{"compound": "La6WO12", "space_group": "R-3", "method": "r²SCAN", "κL along the highest-κ direction at 300 K (r2SCAN, BTE) [W m-1 K-1]": 4.32}
{"compound": "Sr2Au3Bi", "space_group": "P21/m", "method": "r2SCAN+rVV10", "calculated band gap Eg [eV]": 0.00}